Within r²SCAN, Fe2NiRu5 in I4/mmm is found to have a ρ of 11.37 g cm⁻³, an avg. NN distance rNN of 2.535 Å, a lattice parameter a of 3.669 Å, a c-axis lattice parameter of 14.66 Å and a ⟨dNN⟩ (Fe site, 12-fold coordination) of 2.561 Å. Within SCAN+rVV10, PbB₂HfSe₆ in R3̄, #148 is found to have a volume per atom of 24.7 Å^3/atom. MoVTi₂C₄ in P2/m, #10 was studied in PBEsol, where its K0 equals 308 GPa. alpha-nickel(II) sulfide was studied in SCAN+rVV10 (remark: doubtful), where its average vF equals 3.441 10⁵ m/s. Within GLLB-SC, NaAgGa2Te4 in I-4 (-2.25% biaxial strain in the (001) plane) is found to have a theoretical minimum direct energy gap of 1.606 eV. Nb₃ZrC₂N₂ in P3m1, #156 was studied in vdW-DF-cx, where its density of states N(E) averaged over approximately EF ± 0.2 eV equals 0.627 states/eV per atom. Mg₅CaSe₆ in C2/m, #12 (+1% biaxial strain parallel to (100)) was studied in r²SCAN, where its frequency of the lowest Γ-point optical mode (negative values denote imaginary frequencies) equals 89.21 1/cm, its average electronic part of the relative permittivity equals 5.690 and its zero-frequency electronic refractive index (directional average) equals 2.385. PbB2SO2F2 in Cm was studied in optB86b-vdW, where its effective mass of electrons equals 0.54 m_0. Within PBEsol, Li₂KP in R3̄m, #166 (remark: doubtful) is found to have a static relative permittivity of 13.2. Within r²SCAN, CoFeTa₄ in I422, #97 (strained +1.5% in shear between [110] and [001]) is found to have an avg. NN distance rNN of 2.563 Å, a minimum distance from Ta to its nearest neighbors of 2.575 Å and a longest Ta bond length in the first coordination shell of 3.227 Å. Within DSH, 1:2 ordered perovskite barium calcium tantalate is found to have a theoretical minimum direct energy gap of 6.312 eV. Within r2SCAN+D3(BJ)-ATM, Y2TiNbSi2 in P-4m2 is found to have a magnetic moment of 0.12 Bohr magnetons per atom. PbSrLi₂As₂ in P3̄m1, #164 was studied in PBEsol, where its volume per atom equals 22.1 Å^3/atom. Within r2SCAN+D3(BJ), ordered Mg₀.₅Zn₀.₅GeO₃ in C2/c, #15 is found to have an average electronic part of the relative permittivity of 3.435 and a zero-frequency electronic refractive index (directional average) of 1.853. Within PBEsol, TlAcTe₂ in R3̄m, #166 is found to have a theoretical band-gap energy of 1.03 eV. Within GFN1-xTB (tight binding), ordered Ge₀.₈₇₅Si₀.₁₂₅ in Cm, #8 is found to have a theoretical band-gap energy of 0.18 eV. Within optPBE-vdW, Zn2Sn2AsBiSb2 in C2 is found to have a heat of formation of -0.05 eV per atom. MoSi2-type Ti2Pd in I4/mmm (-2.25% uniaxial strain along [100], other dimensions held) was studied in r²SCAN, where its avg. NN distance rNN equals 2.714 Å, its minimum distance from Pd to its nearest neighbors equals 2.714 Å and its longest Pd bond length in the first coordination shell equals 2.714 Å. Mg₂BaO₃ in Immm, #71 (+0.8% biaxial strain parallel to (100)) was studied in PET-OMat-S (machine-learned potential), where its direction-averaged lattice contribution to the thermal conductivity at 300 K equals 7.278 W/(m·K) and its average lattice thermal conductivity of the isotopically pure crystal at 300 K equals 7.388 W/(m·K). Within r²SCAN, PdF4 in Fdd2 (+1.6% biaxial strain in the (001) plane) is found to have a frequency of the lowest Γ-point optical mode (negative values denote imaginary frequencies) of 56.95 1/cm. ordered Ba₀.₂₅Ca₀.₇₅Si₂ in R32, #155 was studied in r²SCAN (remark: without LO-TO splitting), where its top zone-centre optical mode equals 439 1/cm. InGa2Al2As5 in I-4m2 (+3% uniaxial strain along [110]) was studied in r²SCAN, where its energy relative to the unstrained structure equals 5.211 meV per atom and its axial stress under uniaxial loading (tensile positive) equals 2.396 GPa. TiSiC2 in P-4m2 (-0.5% uniaxial strain along [110]) was studied in PBEsol, where its theoretical band-gap energy equals 0.35 eV. Within LDA, ordered K₀.₅Na₀.₅CsSe in P4mm, #99 is found to have a strong-absorption edge at α = 10 × 10⁴ cm⁻¹ of 2.479 eV, a reflectivity at 589 nm of 19.75 %, a real refractive index (589 nm) of 2.566, an Im(ñ) at 589 nm of 0.272, a real refractive index (193 nm) of 1.177 and an Im(ñ) at 193 nm of 0.958.